Simulation summary

| formula | space group | case | functional | remark | average initial-state C 1s core-level shift (CLS, binding-energy scale) from pristine bulk for 3 atoms in the shell 2.0 Å from the defect center, lower in value of the shell's 2 environments [eV] | C 1s BE(defective) − BE(pristine), initial state only, single atom, higher-valued of 2 kinds of site at 2.0 Å from the defect centre [eV] | C 1s XPS binding energy shift from the pristine host (initial-state approximation, one atom 3.1 Å away from the defect center) [eV] |
|---|---|---|---|---|---|---|---|
| 4H-carborundum | P6₃mc | Ta replacing Si (TaSi), 4H phase, q = +1, Si lattice site with 4 Si–C distances of 1.88–1.89 Å | r2SCAN | such values missed their lab check | 0.44 | 0.49 | 0.68 |